{"compound": "BaZn5", "space_group": "P6/mmm", "method": "r2SCAN meta-GGA", "spectral position of the reflectivity minimum [nm]": 720, "reflectance R(λ_dip) [%]": 61}
{"compound": "SrRuGe3", "space_group": "I4mm", "method": "r2SCAN meta-GGA", "spectral position of the reflectivity minimum [nm]": 440, "reflectance R(λ_dip) [%]": 42}
{"compound": "Mg5Pd4Zn4", "space_group": "I4/m", "method": "r2SCAN meta-GGA", "spectral position of the reflectivity minimum [nm]": 510, "reflectance R(λ_dip) [%]": 65}
{"compound": "Sc2RhAs2", "space_group": "P63/mmc", "method": "r2SCAN meta-GGA", "spectral position of the reflectivity minimum [nm]": 710, "reflectance R(λ_dip) [%]": 43}
{"compound": "Sc2MgInC", "space_group": "P4/mmm", "method": "r2SCAN meta-GGA", "spectral position of the reflectivity minimum [nm]": 540, "reflectance R(λ_dip) [%]": 38}
{"compound": "V2MnFe", "space_group": "P4/mmm", "method": "r2SCAN meta-GGA", "spectral position of the reflectivity minimum [nm]": 580, "reflectance R(λ_dip) [%]": 47}
{"compound": "TbZn12", "space_group": "I4/mmm", "method": "r2SCAN meta-GGA", "spectral position of the reflectivity minimum [nm]": 660, "reflectance R(λ_dip) [%]": 60}
{"compound": "graphite (C)", "space_group": "P63/mmc", "method": "r2SCAN+rVV10", "spectral position of the reflectivity minimum [nm]": 460, "reflectance R(λ_dip) [%]": 24}
{"compound": "Mg6Ag10In", "space_group": "P-31m", "method": "r2SCAN meta-GGA", "spectral position of the reflectivity minimum [nm]": 550, "reflectance R(λ_dip) [%]": 72}
{"compound": "Hg4Br", "space_group": "C2/m", "method": "r2SCAN+rVV10", "spectral position of the reflectivity minimum [nm]": 580, "reflectance R(λ_dip) [%]": 42}
{"compound": "V", "space_group": "Fd-3m", "method": "r2SCAN meta-GGA", "spectral position of the reflectivity minimum [nm]": 440, "reflectance R(λ_dip) [%]": 52}
{"compound": "Zr2Pd2Zn", "space_group": "P4/mbm", "method": "r2SCAN meta-GGA", "spectral position of the reflectivity minimum [nm]": 620, "reflectance R(λ_dip) [%]": 49}
{"compound": "Ru3GaGe2", "space_group": "P4/mmm", "method": "r2SCAN meta-GGA", "spectral position of the reflectivity minimum [nm]": 700, "reflectance R(λ_dip) [%]": 37}
{"compound": "Y5Ir2Ag2", "space_group": "Cmce", "method": "r2SCAN meta-GGA", "spectral position of the reflectivity minimum [nm]": 400, "reflectance R(λ_dip) [%]": 41}
{"compound": "NaAg5Cl8", "space_group": "I-4", "method": "r2SCAN+rVV10", "spectral position of the reflectivity minimum [nm]": 630, "reflectance R(λ_dip) [%]": 4}
{"compound": "Ru2HfSn", "space_group": "P4/mmm", "method": "r2SCAN meta-GGA", "spectral position of the reflectivity minimum [nm]": 490, "reflectance R(λ_dip) [%]": 43}